| Formula | System | Theory | Remark | Result |
|---|---|---|---|---|
| reaction in which H2O2 in water oxidizes the indium–phosphorus bond of the InP model cluster In(OH)2(H2O)-PH2 | 1 M etchant solution, multistep oxidation mechanism, no additional H₂O modeled explicitly | DLPNO-CCSD(T)/CBS//B3LYP-D4 plus ωB97M-V/SMD solvation | this method missed its lab check; the change with temperature is unreliable; B3LYP-D4 and ωB97M-V disagree, so the saddle may be misplaced; the metal has fewer neighbors than in many solids, so may react far more easily than its film; the metal may hold too few waters; ωB97M-V's barriers on metals are below measured ones | log10 of the Eyring rate per bond in s⁻¹ (80 °C, 1 mol/L of etchant) -5.3 |
| reactant complex of the gas-phase abstraction Ir(EtCp)(CO)2 + Cl → Ir(cyclo[C(CHCH3)CHCHCHCH])(CO)2 + HCl | spin doublet | ωB97M-V//ωB97X-D3(BJ) | not checked against measurements | enthalpy at 298 K relative to the separated reactants -141.4 kJ/mol |